First-principles data

When the Zr self-interstitial in monoclinic ZrO2 (space group P2_1/c, No. 14) (charge -1, spin 1/2, about C1 symmetry, nucleus: Zr with 7 O at 2.10 to 2.36 Å and 1 Zr at 2.63 Å, 5.11 Å from the atom with the most spin) is calculated with DD-PBE0 on HSE06 geometries (remark: not checked against measurements), the CQ(⁹¹Zr) is 43.3 MHz.